r²SCAN+rVV10 run on Ba₃IrN₃(0001) (P6₃/m) finished: WF = 2.57 eV